Within r2SCAN meta-GGA, Sc8CP3Te3 [R-3m, No. 166] is found to have a number of electrons in occupied 3d states per Sc atom of 1.9, a number of electrons in occupied 2p states per C atom of 3.5, a band center ε_2p − E_F of occupied C states of -2.76 eV, a number of electrons in occupied 3p states per P atom of 4.1, a band center ε_3p − E_F of occupied P states of -3.40 eV and a number of electrons in occupied 5s states per Te atom of 1.7.
Within r2SCAN+rVV10, RhBa4I4 [C2/m, No. 12] is found to have a minimum Ba–Rh interatomic distance of 2.93 Å and a minimum Ba–I interatomic distance of 3.48 Å.